amorphous SiO2 surface carrying 4.1 × 10¹⁴ OH/cm², band of the Si-O stretch of OH bonded to Si (mixed with the motion of the slab's own bonds; 2 modes per cell) at the reacting site after the step O-H* + O-SiMe2(NMe2)* → (O)2SiMe2* + HNMe2 (earlier: SiMe2(NMe2)2 binds at O-H and loses NMe2 as HNMe2), 1.5 nm² cell by r2SCAN+rVV10 (remark: not checked against measurements; one small patch, and a learned potential made the glass; the product may have lower forms) => IR band intensity per simulation cell (electric field along the surface normal) 110 km/mol
clean TiN(100), O atom (bonded to Ti of the surface) of the adsorbed product of the step RuO4 → RuO3* + O*, coverage 0.86 per nm² by r2SCAN on r2SCAN+rVV10 geometries (remark: may be in another magnetic state; the product may have lower forms) => Bader charge on O in the ground state -0.92 e, QTAIM charge of O in the presence of the core hole, including the hole's charge -0.61 e, Bader electron gain ΔN of the adsorbate in response to core ionization (overestimates the transferred charge) 0.72
bilayer of α-In2Se3 (fourfold side down) in AbBcA BcCaB stacking, sites lettered from the bottom, anions in capitals by rev-vdW-DF2 (remark: not checked against measurements; rough, as the gap is nearly or fully closed; a layer's own planes slip at some shifts, so it may keep its form only by symmetry) => ΔV (top vacuum − bottom vacuum) -1905.7 mV, interlayer shear mode of rigid layers 13.9 cm^-1, rigid-layer breathing mode frequency 20.6 cm^-1
bare Si0.5Ge0.5(100) in the p(2×2) buckled-dimer reconstruction, reaction SiHCl3 → SiHCl2* + Cl*, 1.22 nm² cell, gas at 10 Pa by transition-state theory on r2SCAN+rVV10 (remark: this method missed its lab check on sticking probabilities; a lower path may exist; one random arrangement of the alloy) => log10 of the site-normalized net reaction rate in s⁻¹ at 150 °C, with competing channels neglected 0.9, log10 of the site-normalized net reaction rate in s⁻¹ at 250 °C, with competing channels neglected 0.7, log10 of the site-normalized net reaction rate in s⁻¹ at 350 °C, with competing channels neglected 0.6, log10 of the site-normalized net reaction rate in s⁻¹ at 450 °C, with competing channels neglected 0.5